Within DFT (r2SCAN), BF4Na (space group I-4, #82) is found to have a calculated band gap of 8.30 eV.
Within HSEsol, Cl3GeKSr3 (space group I4mm, #107) is found to have a calculated band gap of 0.82 eV.
Within hybrid DFT (HSE06), α-P4S4 is found to have a calculated band gap of 2.93 eV.
CuRbTe3Zr (space group Cmcm, #63) was studied in DFT (r2SCAN), where its calculated band gap equals 0.00 eV.
Au3Cs3Sb2 (space group R-3m, #166) was studied in DD-r²SCANH with spin-orbit coupling, where its calculated band gap equals 1.91 eV.
Within r²SCAN+rVV10, INaO3 (space group Cc, #9) is found to have a calculated band gap of 3.74 eV.
Within r²SCAN+U, Ba2EuNiO9Ta2 (space group I4/mmm, #139) is found to have a calculated band gap of 0.00 eV.
AgNbS2 (space group P63/mmc, #194) was studied in hybrid DFT (HSE06), where its calculated band gap equals 0.43 eV.
Within DFT-PBE, Cl4CsLiZn (space group I-4, #82) is found to have a calculated band gap of 4.90 eV.
Within DFT (r2SCAN), IrScZn2 (space group Fm-3m, #225) is found to have a calculated band gap of 0.00 eV.
Within PBE0, CaThF6 (space group P-6) is found to have a calculated band gap of 10.10 eV.
MgO6Sn2W (space group R3m, #160) was studied in hybrid DFT (HSE06), where its calculated band gap equals 2.68 eV.
RbAgTe (space group Pmma) was studied in DFT (r2SCAN), where its calculated band gap equals 1.68 eV.
Within DFT-PBEsol, FeTe2Y6 (space group P-62m, #189) is found to have a calculated band gap of 0.00 eV.
When O2Te (α, P41212) is measured, the optical gap is 3.75 eV. Within hybrid DFT (HSE06), O2Te (space group P21/c, #14) is found to have a calculated band gap of 4.12 eV.
Within hybrid DFT (HSE06), Ba2S4SeV (space group C2/m, #12) is found to have a calculated band gap of 1.54 eV.
Within hybrid DFT (HSE06), Cl6InRb2Tl (space group Fm-3m, #225) is found to have a calculated band gap of 3.16 eV.
Within hybrid DFT (HSE06), F3NbO (space group Imm2, #44) is found to have a calculated band gap of 5.25 eV.
Within r²SCAN+rVV10, KNaPtS2 (space group Cmc21, #36) is found to have a calculated band gap of 1.56 eV.
AlB2-type B2Zr (space group P6/mmm, #191) was studied in DFT (r2SCAN), where its calculated band gap equals 0.00 eV.
Within DFT (r2SCAN), Al6AuZr2 (space group Cmmm, #65) (spin-paired calculation) is found to have a calculated band gap of 0.00 eV.
InMg5 (space group P4/mmm, #123) was studied in DFT (r2SCAN), where its calculated band gap equals 0.00 eV.
BaKO4Ru (space group I4mm, #107) was studied in DFT (r2SCAN), where its calculated band gap equals 0.44 eV.
Within DFT (r2SCAN), BMnO3 (space group R-3, #148) is found to have a calculated band gap of 0.93 eV.
Within DFT (r2SCAN), RbPdAuCl4 (space group P21/c) is found to have a calculated band gap of 1.55 eV.
Within an optimally tuned hybrid with spin-orbit coupling, CsPF6 (space group R-3m) is found to have a calculated band gap of 14.25 eV.
Within DFT-PBE, Br4In2Zn (space group P21, #4) is found to have a calculated band gap of 2.81 eV.
Within hybrid DFT (HSE06), BaLu2O5Pd (space group P4/mbm, #127) is found to have a calculated band gap of 3.71 eV.
Within DFT (r2SCAN), Be2HN (space group Pna21, #33) is found to have a calculated band gap of 4.16 eV.
Within DFT (r2SCAN), Be4KO7Sb (space group F-43m, #216) is found to have a calculated band gap of 3.48 eV.
Li7MgN3 (space group R-3m, #166) was studied in DFT (r2SCAN), where its calculated band gap equals 2.20 eV.
CsF4O2Re (space group Cm, #8) was studied in DD-r²SCANH with spin-orbit coupling, where its calculated band gap equals 7.29 eV.